First-principles data

tetragonal La:HfO$_{2}$ (space group P42/nmc) with 12.5% La on the cation sublattice, 3.12% compensating vacancies on the O sublattice and sequential dopant filling of adjacent cation layers perpendicular to the polar phase's c axis, Hf$_{28}$La$_{4}$O$_{62}$ periodic cell, no epitaxial constraint, relaxed lattice by DFT (LDA) (remark: not checked against measurements; the tetragonal cell is distorted, and is tetragonal only on average) -> shortest edge of the pseudocubic cell 5.071 Å, middle edge of the pseudocubic cell 5.103 Å, longest edge of the pseudocubic cell 5.129 Å
the gas-phase dissociative ionization e⁻ + GeH3(hmds) → GeH3 + hmds⁺ (rearranged) + 2 e⁻, hmds: bis(trimethylsilyl)amido by PBE0-D3(BJ)//ωB97X-D3(BJ) (remark: not checked against measurements) -> thermochemical threshold energy at 0 K 9.28 eV
Mg1 Se8 Zn7 (space group No. 216), hydrogen dopant on a selenium site, ordered alloy, 16e, local environment 3Zn+1Mg, average bond 2.47 Å by DD-RSH-CAM -> distance from the H atom to its nearest neighbour, Zn (charge +1) 1.75 Å, displacement of the H atom from the lattice site (charge +1) 0.68 Å, distance from the H atom to its nearest neighbour, Zn (charge -1) 1.63 Å, displacement of the H atom from the lattice site (charge -1) 1.31 Å
monoclinic HfO2 (space group P21/c), Si on Hf's site next to Si on Hf's site, charge +1, spin 1/2, about C1 symmetry, nucleus: Hf with 7 O at 2.03 to 2.27 Å, 3.39 Å from the atom with the most spin by PBEsol on HSE06 geometries -> net spin on the atom (in its Voronoi cell) 0.001 electrons
amorphous InGaZnO$_{4}$ surface model (OH coverage = 6.9 nm⁻²), band of the bend of OH bonded to Ga and In (the 2nd highest in wavenumber of 4 such; one mode per cell) at the reacting site before the step O-SiH2(NEt2)* + H2O → O-SiH2(OH)* + HNEt2 (earlier: SiH2(NEt2)2 binds at O-H and loses NEt2 as HNEt2), in-plane cell area of 1.2 nm² by DFT (PBEsol) (remark: not checked against measurements; one small patch, and a learned potential made the glass) -> infrared intensity (per cell, field normal to the surface) 6.5 km/mol
(2×1) Si$_{0.5}$Ge$_{0.5}$(100) with one chlorine atom chemisorbed on each atom of the surface dimers, etch step (*Si)2GeCl2 + HCl(g) → (*Si)GeCl3 + *SiH (HCl breaking the Ge-Si back bond; once the site has reacted with 1 HCl), attack on the 2.43 Å bond of the Ge with pre-reaction bonds to Cl (2.17, 2.19 Å) and Si (2.41, 2.43 Å), in a cell of 1.22 nm² by rev-vdW-DF2//r2SCAN+rVV10 (remark: not checked against measurements; includes the strain of a crowded layer; one random arrangement of the alloy) -> adsorption energy before reaction (negative if bound) -0.19 eV, reaction energy (from the separated reactants to the product) -0.38 eV
amorphous multicomponent oxide with In, Ga and Zn cations in a mole ratio of 1:4:1, O atom (bonded to 1 In and 2 Ga at 1.85 to 2.08 Å), defect-free quenched configuration #3 by HSE06 on r2SCAN geometries (remark: such values missed their lab check; a learned potential made the glass) -> quadrupole coupling C_Q of ¹⁷O 4.33 MHz
the reaction Ti(N(CH3)2)2Cl2* → Ti(CH3NCH2)(N(CH3)2)Cl2* + H* on Al-terminated Al3Ti(110) precovered with 2.9 N(CH3)2 per nm², 1.4 nm² cell by r2SCAN+rVV10//rev-vdW-DF2 (remark: the same calculation in rev-vdW-DF2 missed its lab check on clean surfaces' barriers; may include the slab's own magnetism; the program warned about an electronic state; the layer rearranges into a higher form than its reference, and a lower one may exist) -> energy of the transition state relative to the gas-phase reactant 0.60 eV, energy of the transition state less that on the clean surface, both relative to the gas 1.22 eV
hexagonal lanthana (space group No. 164), tin dopant on a lanthanum site, charge 0, spin 1/2, about C3v symmetry, nucleus: O with 4 La at 2.36 to 2.47 Å, 3.95 Å from the atom with the most spin by hybrid DFT (HSE06) (remark: this charge is never the stable one) -> principal ¹⁷O hyperfine value (smallest in size) -1.32 MHz, principal ¹⁷O hyperfine value (middle in size) -1.32 MHz, principal ¹⁷O hyperfine value (largest in size) -6.39 MHz, core-polarization part of the isotropic ¹⁷O hyperfine coupling 1.30 MHz
α-cristobalite SiO$_{2}$(101) surface with 4.9 single silanol groups per nm², C atom (in C10H10LaO3; bonded to H, 2 C and La; C-C 1.42 to 1.51 Å, C-La 2.68 Å) of the adsorbed product of the step O-La(C5H5)2* + O3 → O-La(C5H5)(C5H5O3)* (earlier: LaCp3 binds at O-H and loses Cp as CpH), surface coverage 0.61 nm⁻² by r2SCAN ΔSCF on r2SCAN+rVV10 geometries (remark: not checked against measurements; the product may have lower forms) -> core-level C 1s binding-energy shift (relative to C bonded to H, 2 C and La in gaseous LaCp3) -1.12 eV, initial-state part of the C 1s shift (relative to C bonded to H, 2 C and La in gaseous LaCp3) -0.42 eV, final-state (screening) part of the C 1s shift (relative to C bonded to H, 2 C and La in gaseous LaCp3) -0.70 eV
splitting of chemisorbed AlCl2F into adsorbed AlClF and a chlorine adatom on Al-terminated NiAl(100) by harmonic transition-state theory on r2SCAN+rVV10//rev-vdW-DF2 (remark: the same calculation in rev-vdW-DF2 missed its lab check on barriers) -> log10 of the forward rate constant in s⁻¹ (200 °C) 9.9, log10 of the forward rate constant in s⁻¹ (300 °C) 10.4, log10 of the forward rate constant in s⁻¹ (400 °C) 10.8, log10 of the backward rate constant in s⁻¹ (300 °C, per site at unit coverages) 9.7, log10 of the reaction probability per collision from the gas (300 °C) 0.0
the aqueous cleavage of the Si-N bond of Si(NH2)F2-N(SiH3)2 (a cluster model of silicon nitride) by two HF, 3 further explicit waters, etchant at 1 mol/L, its parts already together, an alternative to the lowest path found, associative path by ωB97M-V/SMD//B3LYP-D4 (remark: this method missed its lab check; rough, as a constrained structure stands in for a saddle; ωB97M-V's Si-N barriers are far below those from measured etch rates) -> Gibbs energy barrier at 25 °C (largest rise from the reactants or any minimum reached first) 41.6 kJ/mol
Ni(CH$_{2}$CHCH$_{2}$)* → Ni* + CH$_{2}$CHCH$_{2}$* on the Si-terminated NiSi$_{2}$(111) surface with 7.8 Si nm⁻² preadsorbed, in-plane cell area 1.15 nm² by optB88-vdW//rev-vdW-DF2 (remark: the same calculation in rev-vdW-DF2 missed its lab check on clean surfaces' barriers; the surface itself rearranges; the saddle has no imaginary mode on a rigid slab; DFT didn't follow the whole path) -> activation barrier from the adsorbed reactant 1.15 eV, reverse activation barrier from the separately adsorbed products 1.43 eV
monoclinic zirconium dioxide (space group No. 14), gallium dopant on a zirconium site, charge +1, spin 1, about C1 symmetry, nucleus: Zr with 7 O at 2.06 to 2.27 Å, 3.72 Å from the atom with the most spin by r2SCAN on HSE06 geometries (remark: a lower, rearranged state exists; the isotropic part is numerically unsure by about 3 MHz; the isotropic part lacks core polarization; in a test radical the isotropic part was over 25% off the all-electron value) -> isotropic ⁹¹Zr hyperfine coupling a 6.58 MHz
Si dangling bond (backed by three C) with N in place of the Si near the interface of SiO2 on the polar faces of 4H-SiC (model 2), interface 1 (SiO$_{2}$ on the silicon face, (0001), of 4H-SiC), 0.8 Å into the 4H-SiC by hybrid DFT (HSE06) (remark: one site in one model) -> net spin moment (charge state 0) 0.00 μB, length of the N atom's shortest bond, to C (charge state 0) 1.562 Å, intrinsic atomic orbital (IAO) charge of the N atom (charge state 0) -0.25 e
a-TiSi$_{2}$O$_{6}$, one triplet O2 molecule, at one cell's bottleneck, in a ring of 1 Ti, 7 Si and 8 O atoms, centred 1.69 Å from the nearest atom of the undisturbed glass, closest contact O to O 2.51 Å, at the transition state by r2SCAN+rVV10 (remark: a learned potential made the glass; the search can miss sites where the gas takes an electron or reacts) -> harmonic wavenumber of the guest with the glass held still (highest mode) 1610 cm-1, harmonic wavenumber of the guest with the glass held still (2nd highest mode) 260 cm-1, harmonic wavenumber of the guest with the glass held still (3rd highest mode) 230 cm-1, harmonic wavenumber of the guest with the glass held still (4th highest mode) 210 cm-1, harmonic wavenumber of the guest with the glass held still (5th highest mode) 170 cm-1
amorphous HfO2 on amorphous InGaZnO4, Sn on Ga's site (charge +1; 3.3 Å into the amorphous InGaZnO4 from the interface; nearest its centre are Sn at 0.0 Å, O at 2.0 Å and O at 2.0 Å) in a stack by PBEsol on HSE06 geometries (remark: atoms' shifts narrowly missed their lab check; one small model of the interface; includes a wider rearrangement of the stack) -> initial-state O 1s binding-energy shift caused by the defect (one atom 2.0 Å from the defect's centre, the lower in value of 2 sorts there) 0.00 eV, initial-state O 1s binding-energy shift caused by the defect (one atom 2.0 Å from the defect's centre, the higher in value of 2 sorts there) 0.49 eV, initial-state O 1s binding-energy shift caused by the defect (one atom 2.1 Å from the defect's centre, the 3rd highest in value of 3 sorts there) 0.21 eV, initial-state O 1s binding-energy shift caused by the defect (one atom 2.1 Å from the defect's centre, the 2nd highest in value of 3 sorts there) 0.44 eV, initial-state O 1s binding-energy shift caused by the defect (one atom 2.1 Å from the defect's centre, the highest in value of 3 sorts there) 0.97 eV, initial-state O 1s binding-energy shift caused by the defect (one atom 2.2 Å from the defect's centre) -0.26 eV
reaction of WOF$_{4}$(g) with 3 HCOOH(g) to give W(s), 3 CO$_{2}$(g), H$_{2}$O(g) and 4 HF(g) by ωB97M(2) with measured sublimation enthalpies (remark: the same calculation in ωB97M-V missed its lab check) -> reaction enthalpy at 298 K 1.42 eV
a shorted capacitor of tetragonal (P4mm) KNbO3 (001) between Ir(001) electrodes, 16 cation planes thick, ending in NbO2 below and KO above, fcc Ir strained to fit the film, abrupt single-domain model, polarized toward the top interface, reached by spontaneous reversal from the opposite polarity, at the interface that the polarization points away from by r2SCAN+rVV10 (remark: not checked against measurements) -> areal density of contacts from the film's O to the electrode's Ir 12.7 per nm², shortest length of contacts from the film's O to the electrode's Ir 2.09 Å, mean length of contacts from the film's O to the electrode's Ir 2.09 Å, areal density of contacts from the film's Nb to the electrode's Ir 25.4 per nm², shortest length of contacts from the film's Nb to the electrode's Ir 2.89 Å, mean length of contacts from the film's Nb to the electrode's Ir 2.90 Å
fluorinated α-Al$_{2}$O$_{3}$ (0001) surface with an F coverage of 15.3 nm⁻², ligand transfer F* + Al(CH3)3 → CH3* + AlF(CH3)2, which hands CH3 to a top Al atom (originally bonded to 3 O and 3 F; already with 1 CH3 in place of as many F), surface area of 1.37 nm² per cell by ωB97M-V//r2SCAN+rVV10 (remark: not checked against measurements; a surface atom is also pulled from its site; other bonds change too; the product has a lower form) -> reaction energy (from the separated reactants to the separated products) 2.71 eV, desorption energy of the gaseous product 2.47 eV
F⁻ attack on an In(OH)F(H$_{2}$O)-OIn(OH)$_{2}$(H$_{2}$O) cluster representing In$_{2}$O$_{3}$ with In–O bond rupture in aqueous medium, pathway with the entering group first bound to the metal, at 1 M etchant with 3 more explicit waters by LC-ωPBE-D3(BJ)/SMD//B3LYP-D4 (remark: this method missed its lab check; includes the metal's uptake of water; the metal may hold too few waters; forms with a further bridge, which can be much lower, were left out) -> Gibbs energy of the reactant complex relative to the separated reactants (25 °C) -40.5 kJ/mol, Gibbs energy of the product complex relative to the separated reactants (25 °C) -19.1 kJ/mol
the reaction AlH3* → AlH2* + H* on Al-terminated Ni2Al3(10-11) by r2SCAN+rVV10//rev-vdW-DF2 (remark: the same calculation in rev-vdW-DF2 missed its lab check) -> activation barrier from the adsorbed reactant 0.50 eV, energy of the transition state relative to the gas-phase reactant -2.17 eV
NH$_{3}$ adsorbed on the Ru(10$\bar{1}$5) surface precovered with 8.9 × 10^14 NH/cm², in-plane cell area 1.35 nm² by rev-vdW-DF2 -> net Bader charge on the adsorbate 0.12 e, work function change on adsorption -0.06 eV, highest harmonic wavenumber of the adsorbate 3403 cm-1
bixbyite yttria, germanium dopant on an yttrium site, 6-coordinate Y site, mean Y–O bond length 2.28 Å, spin-only moments 1 μB (charge 0) and 0 μB (charge -1) by DD-r2SCAN (remark: one charge is never the lowest (negative U); such values missed their lab check) -> relaxation energy (charge 0, from the geometry of charge -1) 1.51 eV, relaxation energy (charge -1, from the geometry of charge 0) 1.73 eV
Al7 B1 N8 (space group No. 8), barium dopant on an aluminum site, ordered alloy, 4b site with 4 N nearest neighbors at an average distance of 1.90 Å, under the growth conditions most favorable for the defect, Δμ_Ba = -1.12 eV and Δμ_Al = -2.23 eV relative to the elemental phases by r2SCAN with HSE06 band edges (remark: a lower state may be missing; the host itself is unstable; the chemical potentials are unsure; not converged with the cell's size; an unsure finite-size correction; not checked against measurements) -> formation energy with Fermi level at valence band top (charge +3) 2.04 eV
gas-phase ion-pair formation e⁻ + W(NtBu)(NMe2) → W(NtBu)⁻ + NMe2⁺ (rearranged) + e⁻ by B2GP-PLYP-D3(BJ)//ωB97X-D3(BJ) (remark: not checked against measurements; a ground state's spin is unsure) -> thermochemical threshold energy at 0 K 8.79 eV
the reaction Ru(tmm)(CO)3(g) + 6 AlH3(N(CH3)3)(g) → RuAl6(s) + 6 N(CH3)3(g) + 4/3 CH3CHCH2(g) + 3 CO(g) + 8 H2(g), tmm: trimethylenemethane by optB88-vdW//rev-vdW-DF2 (remark: this method missed its lab check, putting depositions too far uphill) -> electronic reaction energy 0.71 eV, reaction free energy with each gas at 1 bar (200 °C) -6.58 eV, reaction free energy with each gas at 1 bar (300 °C) -8.02 eV, reaction free energy with each gas at 1 bar (400 °C) -9.46 eV
the aqueous cleavage of the Si-O bond of SiF3-OSi(NH2)3 (a cluster model of silicon oxynitride) by H3PO4, 3 further explicit waters, etchant at 1 mol/L, associative path by ωB97M-V/SMD//B3LYP-D4 (remark: this method missed its lab check; no saddle was found, so a constrained structure stands in for it) -> electronic energy of the first transition state relative to the separated reactants (Si-O forms) -68.7 kJ/mol
rhombohedral bismuth(III) selenide (space group No. 166), interstitial platinum by hybrid DFT (HSE06) (remark: a lower state may be missing; a further charge may be stable; this method missed its lab check) -> lowest stable charge 0.00 e
amorphous Ga-Zn-O with Ga:Zn = 1:1, O atom (bonded to 1 Ga and 2 Zn; to 1 Ga and 3 Zn without the defect; 3.07 Å from the defect) at an O vacancy (charge +2; the missing O was bonded to 1 Ga and 3 Zn; nearest metals Ga at 2.2 Å, Zn at 2.7 Å, Zn at 2.8 Å, Zn at 2.8 Å and Zn at 3.1 Å) by HSE06 on r2SCAN geometries (remark: such values missed their lab check; a learned potential made the glass; includes a lasting rearrangement of the glass) -> quadrupole coupling C_Q of ¹⁷O 4.26 MHz
TiAl (titanium aluminide) (space group No. 123), suspended (110)-oriented film, 2.95 nm in thickness,, 21 atomic layers thick, Al-terminated on both sides, indices refer to the four-atom unit cell by RPBE on rescaled r2SCAN geometries (remark: functionals differ widely on its moments) -> density of states at the Fermi level 0.890 states/(eV atom)
MoP (molybdenum phosphide) (space group No. 187), vacancy-mediated beryllium diffusion, on the P sublattice, in a pair with one P vacancy by RPBE on r2SCAN geometries (remark: not checked against measurements; activation energies built on it missed their lab check) -> migration barrier (within the (001) plane) 1.93 eV, upper bound on the migration barrier (in all three dimensions) 4.39 eV, top of the highest hop in which the guest moves (above the lowest guest-vacancy pair) 0.92 eV